Formula  Symmetry  Functional  Remark  Formation energy from the elements [eV atom⁻¹]
Ca₂O₆PbSn  P2₁/c  SCAN+rVV10  doubtful: it includes the strain energy of another functional's geometry  -2.29